crystal, symmetry, functional, remark, formation energy referenced to the Fm-3m phases of Sr2CoVO6 and Ba2CoVO6 [meV per atom]
BaSrCoVO6, F-43m, PET-OMat-S (machine-learned potential), doubtful: the cell and its end members may not have kept one structure, 18.38